{"compound": "low-density amorphous InGaZnO4 (5.24 g/cm³)", "system": "O atom (bonded to 2 Ga and 1 Zn; 3.46 Å from the defect) at an O vacancy (charge 0; the missing O was bonded to 2 In, 1 Ga and 1 Zn; nearest metals Ga at 1.6 Å, Zn at 1.7 Å, In at 2.5 Å, In at 3.2 Å and Ga at 3.8 Å)", "method": "LAK on r2SCAN geometries", "remark": "such values missed their lab check; a learned potential made the glass", "¹⁷O NMR quadrupolar coupling parameter C_Q [MHz]": 4.47}
{"compound": "amorphous In-Zn mixed oxide with a molar In-to-Zn ratio of 1:1", "system": "O atom (bonded to 1 In and 3 Zn; 3.11 Å from the defect) at an O vacancy holding one H (charge -1; as H on metal; the missing O was bonded to 1 In and 3 Zn; nearest metals Zn at 1.8 Å, Zn at 2.1 Å, In at 2.2 Å, Zn at 2.4 Å and Zn at 3.3 Å)", "method": "DFT-r2SCAN", "remark": "such values missed their lab check; a learned potential made the glass; it may ionize in a larger cell; metals trap two of the electrons, and in HSE06 such forms are almost never as stable as charge +1", "¹⁷O NMR quadrupolar coupling parameter C_Q [MHz]": -1.37, "asymmetry parameter η of the electric field gradient tensor": 0.52}
{"compound": "amorphous In-Ga-Zn oxide (In:Ga:Zn = 4:1:1)", "system": "O atom (bonded to 3 In; 2.56 Å from the defect) at interstitial H (charge +1; as a hydroxyl; nearest metals In at 2.7 Å, In at 2.7 Å, In at 2.8 Å, In at 3.0 Å and In at 3.1 Å)", "method": "DFT-r2SCAN", "remark": "such values missed their lab check; a learned potential made the glass; the structure isn't a minimum in HSE06; includes a lasting rearrangement of the glass", "¹⁷O NMR quadrupolar coupling parameter C_Q [MHz]": 4.89, "asymmetry parameter η of the electric field gradient tensor": 0.51}
{"compound": "amorphous multicomponent oxide with In, Ga and Zn cations in a mole ratio of 1:3:2", "system": "O atom (bonded to 2 Ga and 1 Zn; to 2 Ga and 2 Zn without the defect; 3.30 Å from the defect) at an O vacancy holding one H (charge -1; as H on metal; the missing O was bonded to 3 Ga and 1 Zn; nearest metals Ga at 2.0 Å, Ga at 2.2 Å, Ga at 2.4 Å, Zn at 2.4 Å and Ga at 3.0 Å)", "method": "LAK on r2SCAN geometries", "remark": "such values missed their lab check; a learned potential made the glass; it may ionize in a larger cell; metals trap two of the electrons, and in HSE06 such forms are almost never as stable as charge +1; includes a lasting rearrangement of the glass", "¹⁷O NMR quadrupolar coupling parameter C_Q [MHz]": -3.71}
{"compound": "amorphous multicomponent oxide with In, Ga and Zn cations in a mole ratio of 2:1:1", "system": "O atom (bonded to 3 In at 2.07 to 2.14 Å), pristine structure from quench run 3", "method": "DFT-r2SCAN", "remark": "such values missed their lab check; a learned potential made the glass", "¹⁷O NMR quadrupolar coupling parameter C_Q [MHz]": 5.29, "asymmetry parameter η of the electric field gradient tensor": 0.55}
{"compound": "amorphous multicomponent oxide with In, Ga and Zn cations in a mole ratio of 2:2:1", "system": "O atom (bonded to 2 In and 2 Ga at 1.88 to 2.36 Å), pristine structure from quench run 6", "method": "HSE06 on r2SCAN geometries", "remark": "such values missed their lab check; a learned potential made the glass", "¹⁷O NMR quadrupolar coupling parameter C_Q [MHz]": -4.09}
{"compound": "amorphous multicomponent oxide with In, Ga and Zn cations in a mole ratio of 4:2:3", "system": "O atom (bonded to 2 In and 2 Zn; 3.08 Å from the defect) at an O vacancy (charge +2; the missing O was bonded to 1 In, 1 Ga and 1 Zn; nearest metals Zn at 2.1 Å, Ga at 2.4 Å, In at 2.5 Å, In at 3.0 Å and Zn at 3.0 Å)", "method": "HSE06 on r2SCAN geometries", "remark": "such values missed their lab check; a learned potential made the glass; the sign means little, as η is near 1", "¹⁷O NMR quadrupolar coupling parameter C_Q [MHz]": -3.14}
{"compound": "amorphous multicomponent oxide with In, Ga and Zn cations in a mole ratio of 5:1:6", "system": "O atom (bonded to 1 Ga and 3 Zn; 3.00 Å from the defect) at interstitial H (charge -1; as H on metal; nearest metals Zn at 1.7 Å, In at 2.0 Å, In at 2.6 Å, Zn at 3.0 Å and Ga at 3.1 Å)", "method": "HSE06 on r2SCAN geometries", "remark": "such values missed their lab check; a learned potential made the glass; usually not the lowest form at this charge", "¹⁷O NMR quadrupolar coupling parameter C_Q [MHz]": -3.10}
{"compound": "amorphous In-Zn mixed oxide with a molar In-to-Zn ratio of 2:1", "system": "O atom (bonded to 3 In; 1.80 Å from the defect) at interstitial H (charge +1; as a hydroxyl; nearest metals Zn at 2.3 Å, In at 2.6 Å, In at 2.6 Å, Zn at 2.6 Å and In at 2.9 Å)", "method": "DFT-r2SCAN", "remark": "such values missed their lab check; a learned potential made the glass", "¹⁷O NMR quadrupolar coupling parameter C_Q [MHz]": 3.58, "asymmetry parameter η of the electric field gradient tensor": 0.37}
{"compound": "amorphous multicomponent oxide with In, Ga and Zn cations in a mole ratio of 1:1:2", "system": "O atom (bonded to 1 In and 3 Zn at 1.92 to 2.28 Å), pristine structure from quench run 2", "method": "LAK on r2SCAN geometries", "remark": "such values missed their lab check; a learned potential made the glass", "¹⁷O NMR quadrupolar coupling parameter C_Q [MHz]": -1.62}
{"compound": "amorphous multicomponent oxide with In, Ga and Zn cations in a mole ratio of 3:1:1", "system": "O atom (bonded to 4 In; 3.54 Å from the defect) at an O vacancy holding two H (charge 0; as two H on metals; the missing O was bonded to 3 In; nearest metals In at 2.0 Å, In at 2.2 Å, In at 2.5 Å, Zn at 2.6 Å and In at 3.6 Å)", "method": "LAK on r2SCAN geometries", "remark": "such values missed their lab check; a learned potential made the glass; the sign means little, as η is near 1", "¹⁷O NMR quadrupolar coupling parameter C_Q [MHz]": -2.33}
{"compound": "amorphous Ga-Zn mixed oxide with a molar Ga-to-Zn ratio of 2:1", "system": "O atom (bonded to 2 Ga and 2 Zn at 1.91 to 2.07 Å), pristine structure from quench run 2", "method": "DFT-r2SCAN", "remark": "such values missed their lab check; a learned potential made the glass; the sign means little, as η is near 1", "¹⁷O NMR quadrupolar coupling parameter C_Q [MHz]": 2.58, "asymmetry parameter η of the electric field gradient tensor": 0.90}